Calculated properties

crystal	case	method	remark	transition level above valence band of Al0.25Ga0.75N (+1/0) [eV]	transition level below conduction band of Al0.25Ga0.75N (+1/0) [eV]	transition level above valence band of amorphous Si3N4 (+1/0) [eV]	transition level below conduction band of amorphous Si3N4 (+1/0) [eV]
V_Al near the interfaces of Si3N4 on polar-terminated Al0.25Ga0.75N	3.2 Å into the Al0.25Ga0.75N from interface 1, the metal face, (0001), of Al0.25Ga0.75N against Si3N4, site bonded to 4 N	hybrid DFT (HSE06)	one site in one model; a broken-symmetry spin state; this method missed its lab check	0.90	2.82	0.12	4.32